Simulation summary

When Mg2In2S5 [P-3m1] is calculated with optB86b-vdW, the enthalpy of formation is -1.01 eV per atom.
We ran a learned potential, harmonic, on a structure that the potential relaxed and DFT didn't on C8 Na5 S2 [Imm2, no. 44] and found that its wavenumber of the lowest-lying q = 0 optical phonon computed with an ML potential (negative for an unstable mode) is 27 cm-1, its highest zone-centre mode wavenumber from an ML force field neglecting LO/TO splitting is 1392 cm-1, its lowest phonon frequency at cell-doubling wavevectors from a machine-learning potential (negative if imaginary) is 14 cm-1, its most negative phonon frequency (MLIP, 0 if no imaginary modes) is 0 cm-1, its phonon ω<sub>max</sub> (MLIP) is 1561 cm-1 and its MLIP-predicted mean phonon wavenumber is 542 cm-1.
We ran r²SCAN+U on Cu2HfO4 [I41/a] and found that its modulus of rigidity is 88 GPa and its elastic modulus is 234 GPa.
We ran phonons alone in r²SCAN, at 300 K on Al5 Au3 Lu2 [Cmc2<sub>1</sub>, no. 36] and found that its r2SCAN electron mean free path at 300 K is 10.3 nm.